A Si atom (in H3NSi3; bonded to H and N, and to 2 Ru of the surface; one of 2 alike) of reacted trisilylamine (split into H6NSi3 (on Ru) and 3 × H (on Ru)) on pristine ruthenium (0001) substrate (adsorbate coverage of 0.99 per nm²) was studied in PBEsol ΔSCF on r2SCAN+rVV10 geometries (remark: not checked against measurements; other products may be lower), where its Si 2p3/2 core-level shift with respect to gaseous SiH3(NSi2H6) (its Si bound to 3 H and N) after addition of the adsorbate-free surface work function equals -1.92 eV.
Within HSE06 ΔSCF on r2SCAN+rVV10 geometries, a Si atom (bonded to C and 3 Cl, and to O of the surface) of intact adsorbed Si(nPr)Cl3 on amorphous Al2O3 surface at a coverage of 7.2 OH per nm² (adsorbate coverage of 0.90 per nm²) (remark: not checked against measurements; one small patch, and a learned potential made the glass; the surface is metastable, as it has a lower form; at best metastable, as a reacted form is lower; a bond of the surface opens) is found to have a core-level Si 2p3/2 binding-energy shift (relative to Si bonded to C and 3 Cl in gaseous Si(nPr)Cl3) of -0.89 eV.
A Si atom (bonded to 3 C and Cl) of intact adsorbed SiMe3Cl on HfO2(-111) (monoclinic, clean surface) (adsorbate coverage of 0.76 per nm²) was studied in PBEsol ΔSCF on r2SCAN+rVV10 geometries (remark: not checked against measurements; at best metastable, as a reacted form is lower), where its Si 2p3/2 CLS (ref.: Si bonded to 3 C and 1 Cl in gas-phase TMSCl) equals -0.13 eV.
Within HSE06 ΔSCF on r2SCAN+rVV10 geometries, a Si atom (bonded to 3 Cl and Si, and to 2 O of the surface) of intact adsorbed Si2Cl6 on amorphous InGaZnO4 surface at a coverage of 6.9 OH per nm² (adsorbate coverage of 0.86 per nm²) (remark: not checked against measurements; one small patch, and a learned potential made the glass; the surface is metastable, as it has a lower form; at best metastable, as a reacted form is lower; a bond of the surface opens) is found to have a Si 2p3/2 BE shift (reference: Si attached to Si and 3 Cl in Si2Cl6 vapor) of -1.71 eV.
A Si atom (in C3H9Si; bonded to 3 C, and to N of the surface) of reacted SiMe4 (split into C3H9Si (on Al and N) and CH3 (on Al)) on bare, unpassivated (10-10) AlN (adsorbate coverage of 1.08 per nm²) was studied in r2SCAN ΔSCF on r2SCAN+rVV10 geometries (remark: not checked against measurements; other products may be lower), where its core-level Si 2p3/2 binding-energy shift (relative to Si bonded to 4 C in gaseous SiMe4) equals 0.15 eV, its initial-state part of the Si 2p3/2 shift (relative to Si bonded to 4 C in gaseous SiMe4) equals 1.43 eV and its final-state (screening) part of the Si 2p3/2 shift (relative to Si bonded to 4 C in gaseous SiMe4) equals -1.28 eV.
Within PBEsol ΔSCF on r2SCAN+rVV10 geometries, a Si atom (in C3H7Cl2Si; bonded to C and 2 Cl, and to O of the surface) of the adsorbed product of the step O-H* + Si(nPr)Cl3 → O-Si(nPr)Cl2* + HCl on amorphous SiO2 with 4.1 OH per nm² (coverage 0.69 per nm²) (remark: not checked against measurements; one small patch, and a learned potential made the glass; the surface is metastable, as it has a lower form; the product may have lower forms) is found to have a core-level Si 2p3/2 binding-energy shift (relative to Si bonded to C and 3 Cl in gaseous Si(nPr)Cl3) of -0.48 eV.
Within HSE06 ΔSCF on r2SCAN+rVV10 geometries, a Si atom (bonded to 3 Cl and Si) of intact adsorbed Si2Cl6 on clean (100) surface of silicon with p(2×2) ordering of buckled dimers (adsorbate coverage of 0.85 per nm²) (remark: not checked against measurements; at best metastable, as a reacted form is lower; less sure, as electrons probably drifted into a level that the hole pulls down) is found to have a Si 2p3/2 BE shift (reference: Si attached to Si and 3 Cl in Si2Cl6 vapor) of -2.06 eV.
Within r2SCAN ΔSCF on r2SCAN+rVV10 geometries, a Si atom (bonded to 3 H and N) of intact adsorbed SiH3(NEt2) on bare, unpassivated (110) RuAl (adsorbate coverage of 1.00 per nm²) (remark: not checked against measurements; at best metastable, as a reacted form is lower; the hole is probably overscreened in this small cell; a charge-transfer final state, so the main line may lie higher) is found to have a core-level Si 2p3/2 binding-energy shift (relative to Si bonded to 3 H and N in gaseous SiH3(NEt2), after adding the adsorbate-free surface's work function) of -0.48 eV and a final-state (screening) part of the Si 2p3/2 shift (relative to Si bonded to 3 H and N in gaseous SiH3(NEt2), after adding the adsorbate-free surface's work function) of -1.50 eV.